Computed values

Within DFT-r2SCAN, CaPdAu2 in P4/mmm is found to have a unscreened plasma energy of free electrons of 5.36 eV, a least unscreened plasma energy over polarisations of 4.15 eV, a plasmonic quality −ε1/ε2 at 633 nm of 0.90, a sunlight absorbed by an opaque piece of 35 %, a daylight through a 10 nm film of 41 % and a width of hyperbolic range of 0.00 eV.

Within DFT-r2SCAN, InCo₄Mg in F-43m is found to have a unscreened plasma energy of free electrons of 6.24 eV, a lowest plasmon of 14.02 eV, a plasmonic quality −ε1/ε2 at 633 nm of 0.88, a sunlight absorbed by an opaque piece of 30 %, a daylight through a 10 nm film of 29 % and a mean interband ε2 from 800 to 2500 nm of 29.

Sc4Ru2CuIn in R-3m was studied in DFT-r2SCAN, where its unscreened plasma energy of free electrons equals 4.26 eV, its least unscreened plasma energy over polarisations equals 4.18 eV, its lowest plasmon equals 13.53 eV, its sunlight absorbed by an opaque piece equals 45 %, its daylight through a 10 nm film equals 29 % and its width of hyperbolic range equals 0.00 eV.

GaRu₃V₂ in P4/mmm was studied in DFT-r2SCAN, where its unscreened plasma energy of free electrons equals 4.00 eV, its least unscreened plasma energy over polarisations equals 1.37 eV, its lowest plasmon equals 15.21 eV, its sunlight absorbed by an opaque piece equals 40 %, its daylight through a 10 nm film equals 8 % and its width of hyperbolic range equals 0.27 eV.

C20H20F6O4PS12 in P-1 was studied in r2SCAN+rVV10, where its unscreened plasma energy of free electrons equals 0.72 eV, its least unscreened plasma energy over polarisations equals 0.02 eV, its lowest plasmon equals 0.67 eV, its width of clear window above plasmon equals 1.90 eV, its sunlight absorbed by an opaque piece equals 88 % and its daylight through a 10 nm film equals 94 %.

Within r2SCAN+U+rVV10, Cs2TlCu2Cl6 in C2/m is found to have a unscreened plasma energy of free electrons of 1.49 eV, a least unscreened plasma energy over polarisations of 0.67 eV, a lowest plasmon of 1.17 eV, an interband onset of 0.65 eV, a width of clear window above plasmon of 0.26 eV and a sunlight absorbed by an opaque piece of 86 %.

Within DFT-r2SCAN, Ga₂Pd₃Hf in P-3m1 is found to have a unscreened plasma energy of free electrons of 4.46 eV, a least unscreened plasma energy over polarisations of 3.35 eV, a lowest plasmon of 13.89 eV, a plasmonic quality −ε1/ε2 at 633 nm of 0.13, a sunlight absorbed by an opaque piece of 43 % and a daylight through a 10 nm film of 35 %.

ZnCuIrMg in F-43m was studied in DFT-r2SCAN, where its unscreened plasma energy of free electrons equals 6.69 eV, its lowest plasmon equals 14.19 eV, its plasmonic quality −ε1/ε2 at 633 nm equals 0.68, its sunlight absorbed by an opaque piece equals 30 %, its daylight through a 10 nm film equals 32 % and its mean interband ε2 from 800 to 2500 nm equals 30.

Within DFT-r2SCAN, InNi₄Tm in F-43m is found to have a unscreened plasma energy of free electrons of 3.47 eV, a lowest plasmon of 14.36 eV, a plasmonic quality −ε1/ε2 at 633 nm of 0.56, a sunlight absorbed by an opaque piece of 39 %, a daylight through a 10 nm film of 34 % and a mean interband ε2 from 800 to 2500 nm of 52.

Zn₄Rh₂Ca in P4₂/mnm was studied in DFT-r2SCAN, where its unscreened plasma energy of free electrons equals 5.03 eV, its least unscreened plasma energy over polarisations equals 4.33 eV, its lowest plasmon equals 6.34 eV, its plasmonic quality −ε1/ε2 at 633 nm equals 0.45, its sunlight absorbed by an opaque piece equals 36 % and its daylight through a 10 nm film equals 30 %.

Within DFT-r2SCAN, Zr₁₀Si₇ in P-31m is found to have a unscreened plasma energy of free electrons of 2.51 eV, a least unscreened plasma energy over polarisations of 1.78 eV, a lowest plasmon of 17.52 eV, a sunlight absorbed by an opaque piece of 48 %, a daylight through a 10 nm film of 27 % and a width of hyperbolic range of 0.00 eV.

Within DFT-r2SCAN, ZnRuNiZr in Pmmm is found to have a unscreened plasma energy of free electrons of 2.98 eV, a least unscreened plasma energy over polarisations of 2.78 eV, a lowest plasmon of 15.98 eV, a sunlight absorbed by an opaque piece of 42 %, a daylight through a 10 nm film of 13 % and a width of hyperbolic range of 0.00 eV.

GaOsSc₂ in P4/mmm was studied in DFT-r2SCAN, where its unscreened plasma energy of free electrons equals 4.57 eV, its least unscreened plasma energy over polarisations equals 4.10 eV, its lowest plasmon equals 1.25 eV, its width of clear window above plasmon equals 0.00 eV, its sunlight absorbed by an opaque piece equals 47 % and its daylight through a 10 nm film equals 17 %.

Within r2SCAN+rVV10, Sr4SbP2 in I-42d is found to have a unscreened plasma energy of free electrons of 1.65 eV, a lowest plasmon of 12.88 eV, a sunlight absorbed by an opaque piece of 72 %, a daylight through a 10 nm film of 81 %, a width of hyperbolic range of 0.00 eV and a mean interband ε2 from 800 to 2500 nm of 6.7.

Within DFT-r2SCAN, IrHo in Pm-3m is found to have a unscreened plasma energy of free electrons of 3.83 eV, a lowest plasmon of 11.75 eV, a plasmonic quality −ε1/ε2 at 633 nm of 0.86, a sunlight absorbed by an opaque piece of 35 %, a daylight through a 10 nm film of 43 % and a mean interband ε2 from 800 to 2500 nm of 57.

Within DFT-r2SCAN, ZnPt₄Sr₂Ge₃ in P-4m2 is found to have a unscreened plasma energy of free electrons of 4.53 eV, a least unscreened plasma energy over polarisations of 3.68 eV, a lowest plasmon of 13.89 eV, a plasmonic quality −ε1/ε2 at 633 nm of 0.58, a sunlight absorbed by an opaque piece of 38 % and a daylight through a 10 nm film of 37 %.

Zr5Al2Sb in I4/mcm was studied in DFT-r2SCAN, where its unscreened plasma energy of free electrons equals 2.39 eV, its least unscreened plasma energy over polarisations equals 2.06 eV, its lowest plasmon equals 16.35 eV, its sunlight absorbed by an opaque piece equals 47 %, its daylight through a 10 nm film equals 29 % and its width of hyperbolic range equals 0.00 eV.

Within DFT-r2SCAN, Zn₄Pt₄La₃ in Immm is found to have a unscreened plasma energy of free electrons of 3.64 eV, a least unscreened plasma energy over polarisations of 2.74 eV, a lowest plasmon of 13.02 eV, a plasmonic quality −ε1/ε2 at 633 nm of 0.21, a sunlight absorbed by an opaque piece of 41 % and a daylight through a 10 nm film of 31 %.

Within DFT-r2SCAN, NiYP₂ in P4/nmm is found to have a unscreened plasma energy of free electrons of 3.97 eV, a least unscreened plasma energy over polarisations of 2.35 eV, a lowest plasmon of 18.08 eV, a sunlight absorbed by an opaque piece of 41 %, a daylight through a 10 nm film of 32 % and a width of hyperbolic range of 0.00 eV.

Within DFT-r2SCAN, OsWV₂ in Fm-3m is found to have a unscreened plasma energy of free electrons of 4.49 eV, a lowest plasmon of 14.29 eV, a sunlight absorbed by an opaque piece of 36 %, a daylight through a 10 nm film of 14 % and a mean interband ε2 from 800 to 2500 nm of 74.

NiTmB₄ in Pbam was studied in DFT-r2SCAN, where its unscreened plasma energy of free electrons equals 3.31 eV, its least unscreened plasma energy over polarisations equals 2.31 eV, its lowest plasmon equals 20.41 eV, its sunlight absorbed by an opaque piece equals 52 %, its daylight through a 10 nm film equals 38 % and its width of hyperbolic range equals 0.00 eV.

Zn₅Ni₆Ge in Immm was studied in DFT-r2SCAN, where its unscreened plasma energy of free electrons equals 5.47 eV, its least unscreened plasma energy over polarisations equals 4.43 eV, its lowest plasmon equals 15.66 eV, its plasmonic quality −ε1/ε2 at 633 nm equals 0.57, its sunlight absorbed by an opaque piece equals 38 % and its daylight through a 10 nm film equals 38 %.

Within DFT-r2SCAN, Pd₅BaGe₃ in Cmcm is found to have a unscreened plasma energy of free electrons of 3.16 eV, a least unscreened plasma energy over polarisations of 2.77 eV, a lowest plasmon of 12.15 eV, a plasmonic quality −ε1/ε2 at 633 nm of 0.18, a sunlight absorbed by an opaque piece of 41 % and a daylight through a 10 nm film of 29 %.

Within DFT-r2SCAN, GaZnAu₂Ba in I-4m2 is found to have a unscreened plasma energy of free electrons of 4.69 eV, a least unscreened plasma energy over polarisations of 3.33 eV, a lowest plasmon of 9.69 eV, a plasmonic quality −ε1/ε2 at 633 nm of 0.48, a sunlight absorbed by an opaque piece of 35 % and a daylight through a 10 nm film of 24 %.